Calculated properties

Zn5Al4 [I4/mmm]; r2SCAN meta-GGA; shortest Zn–Zn distance 2.76 Å; shortest Al–Al distance 2.78 Å; nearest-neighbour Zn–Al distance 2.78 Å